When a Va_Al-H_i pair in rhombohedral perovskite lanthanum aluminium oxide is calculated with HSE (remark: the host may rearrange around v_Al–H_i(+2); a level of v_Al–H_i may be missing; shallow levels aren't counted), the highest stable q is 2 e.